Simulation summary

r2SCAN gives the Σ17 (223)[1-10] symmetric tilt grain boundary in fcc Ir a min. Ir-Ir interatomic distance, d$_{min}$ of 2.59 Å.